## CoInSn [F-43m]
PBEsol+DMFT results
maximum long-time d-shell magnetic moment in the paramagnetic phase: 0.211 Bohr magnetons
largest equal-time local magnetic moment of any d shell: 1.357 Bohr magnetons
quasiparticle mass enhancement: 1.372